First-principles data

compound & symmetry & functional & bulk over shear modulus & longitudinal sound speed [km/s] & transverse sound speed [km/s] & mean sound speed [km/s] & Debye temperature [K] & minimum lattice thermal conductivity [W/(m K)] \\
\hline
Sn$_{2}$PaRb$_{3}$S$_{6}$ & C2/m & r2SCAN+rVV10 & 2.04 & 3.93 & 2.14 & 2.39 & 233 & 0.49 \\